Simulation summary

Crystal & Case & Method & Remark & Energy per unit area for upward polarization relative to downward [J/m^2] \\
\hline
ferroelectric o-phase (Pca21) Hf$_{0.5}$Zr$_{0.5}$O$_2$ (001) layer between two grounded Ti-terminated TiN (111) contacts & 8 cation planes thick, ordered alloy, rock-salt TiN strained to fit the film, abrupt single-domain model, polarization counted from cubic fluorite, with 1 O added for each outermost cation at its top interface & PBEsol on r2SCAN+rVV10 geometries & not checked against measurements & -0.16 \\